Computed values

tetragonal Ag1 Cl1 Cs2 [P4/mmm]; GGA-PBEsol; B_0: 14 GPa
monoclinic ordered Ga0.5Al0.5BP2 [Pm]; GGA-PBEsol; B_0: 109 GPa